MS-PBEl gives rhombohedral Mg2AlBiO6 (R3, No. 146) an electron effective mass of 0.42 m_e. PBEsol predicts that orthorhombic Li3ClBr2 (Imm2, No. 44) has a cell volume per atom of 23.0 A^3/atom. MACE-MPA-0 (machine-learned potential) predicts that tetragonal TiTaCd2 (P4/mmm, No. 123) has a heat of formation of 0.18 eV/atom. optPBE-vdW gives Ni2AuIn (P4/mmm) a cell volume per atom of 15.1 A^3/atom. Stillinger-Weber (force field) gives hexagonal ZnS (P6_3mc, No. 186) ((0001) in-plane biaxial strain of +3%, no out-of-plane cell relaxation) a total energy per atom referenced to zero strain of 17.17 meV per atom and an average of the two in-plane principal stresses (tension taken as positive) of 4.574 GPa. Experimentally, unstrained Ca2SiO4 (β (larnite), P21/c) has a refractive index of 1.715 (at 589 nm). HSE06+BSE predicts that K2NiF4-type Ca2SiO4 (I4/mmm, No. 139) ((100) in-plane biaxial strain of +3%, no out-of-plane cell relaxation) has a n at 589 nm including e–h interaction of 1.969. As measured, MgTe (β, wurtzite, P63mc) at ambient pressure has a band gap of 3.49 eV (direct). HSE06 gives wurtzite MgTe (at 1 GPa) a computed minimum direct band gap of 3.432 eV. HSE06 gives tetragonal Pb2LaNbO6 (I4/m, No. 87) a computed minimum direct band gap of 2.969 eV. MACE-MPA-0 (machine-learned potential) gives orthorhombic Ca2SnSe2S (Imm2, No. 44) (remark: without LO-TO splitting) a highest Γ-point phonon frequency of 196 cm⁻¹. HISS gives triclinic Cu2InAlSeS3 (P1, No. 1) a longitudinal wave velocity of the polycrystalline aggregate of 5.099 km/s, a vt (polycrystal) of 2.661 km/s and a θD from the mean sound velocity of 323.2 K. PBEsol gives monoclinic FeRu2Co3Ga6 (C2/m, No. 12) a vt (polycrystal) of 3.247 km/s and a θD from the mean sound velocity of 468.7 K. PET-MAD-S 1.6 (machine-learned potential) predicts that ScBiS2 (P1) (remark: doubtful) has a cell volume per atom of 25.8 A^3/atom. r2SCAN gives orthorhombic WBiO4 (Pnc2, No. 30) a b-axis length of 5.085 Å, a unit-cell edge length c of 5.564 Å and a D_calc of 8.649 g/cm^3. r2SCAN predicts that tetragonal VZrTaO6 (P4_2nm, No. 102) (keeping the VRuTaO6 lattice) (remark: doubtful) has a highest spin magnetic moment among all atomic sites of 1.532 μ_B. SevenNet-0 (machine-learned potential) predicts that hexagonal NbRu3Co2 (P-6m2, No. 187) has a heat of formation of 0.10 eV/atom. r2SCAN predicts that rhombohedral RbZn2BO3Cl2 (R32, No. 155) has a low-frequency dielectric constant of 4.7.